DFT results

[r2SCAN on HSE06 geometries] ferroelectric orthorhombic HfO₂, F at the O position neighboring F at the O position (FO–FO), charge -1, spin 1/2, on the O site with 3 Hf at a mean 2.10 Å and the O site with 4 Hf at a mean 2.18 Å, about C1 symmetry, nucleus: Hf with 6 O at 2.07 to 2.42 Å, with the most spin (remark: this charge is never the stable one; the electron may be partly the host's own): Voronoi spin population of the atom = 0.198 electrons